PbSi₃CGe₃ [Pmm2] / DFT (PBEsol) / formation energy per atom: 0.32 eV per atom
Cd₃ZnBe₂Te₆ [P1] / DFT (PBEsol) / formation energy per atom: -0.35 eV per atom
MoTi₃N₂ [C222₁] / r2SCAN meta-GGA (remark: doubtful: it includes the strain energy of another functional's geometry) / formation energy per atom: -1.19 eV per atom
Pt3GeO4 [Cm] / DFT (PBEsol) (remark: doubtful: it includes the strain energy of another functional's geometry) / formation energy per atom: -0.17 eV per atom
ScTiLa₂O₆ [P4/mmm] / revPBE (remark: doubtful: it includes the strain energy of another functional's geometry) / formation energy per atom: -3.18 eV per atom
Ga₃In₂Sb₅ [R3m] / r2SCAN meta-GGA / formation energy per atom: -0.21 eV per atom
Nb₂RuN₃ [I4/mmm] / MACE-MPA-0 (machine-learned potential) (remark: doubtful: it relaxed to a cell whose proportions differ from the given one's by over 8%) / formation energy per atom: -0.51 eV per atom
Ge₂BiAsTe₅ [P3m1], P3m1 order with 10% unlike pairs / LAK (remark: doubtful: it includes the strain energy of another functional's geometry) / formation energy per atom: 0.09 eV per atom